Computed values

Compound & Space group & Method & Formation energy [eV per atom] & experiment \\
\hline
CsHgScS3 & Cmcm & r2SCAN+rVV10 & -1.40 & - \\
LaPd3Ga2 & P6mm & DFT-r2SCAN & -0.84 & - \\
KPt3Pb4 & R-3m & DFT-r2SCAN & -0.28 & - \\
Sr2Ca2Pd & P4/mmm & DFT-r2SCAN & -0.29 & - \\
Li3Ir2Pd & P-6m2 & DFT-r2SCAN & -0.30 & - \\
ZnSe6 & C2 & DFT-r2SCAN & -0.15 & - \\
NaAgO2 & Pnma & r2SCAN+rVV10 & -0.80 & - \\
RbMo2SbO8 & C2/c & r2SCAN+rVV10 & -2.04 & - \\
SnI4 & P-43m & rev-vdW-DF2 & -0.28 & SnI4 (cubic, Pa-3): formation enthalpy = -206.3 kJ/mol (298 K) \\
TcAlSi & P4/nmm & r2SCAN+rVV10 & -0.68 & - \\
SrPtN & P4/mmm & DFT-r2SCAN & -0.80 & - \\
Fe3ZnN & R-3m & DFT-r2SCAN & -0.06 & - \\